Simulation summary

gaseous Sc(NH2)2, name: diamidoscandium
functional: ωB97M-V//ωB97X-D3(BJ)
Sc 4s contribution to the hole orbital after ionisation without geometry relaxation: 59 %
Sc 3d contribution to the hole orbital after ionisation without geometry relaxation: 24 %
share of the vertical-ionization hole orbital not accounted for by the isolated atoms' occupied shells: 15 %
root-mean-square orbital radius r_rms of the electron removed by vertical ionization: 1.8 angstrom

gaseous Sc(OH), name: hydroxoscandium
functional: ωB97M-V//ωB97X-D3(BJ)
remark: spin-contaminated; not a one-electron transition, so may not be a spectrum's first strong band
Sc 4s contribution to the hole orbital after ionisation without geometry relaxation: 78 %
Sc 3d contribution to the hole orbital after ionisation without geometry relaxation: 14 %
share of the vertical-ionization hole orbital not accounted for by the isolated atoms' occupied shells: 8 %
root-mean-square orbital radius r_rms of the electron removed by vertical ionization: 1.9 angstrom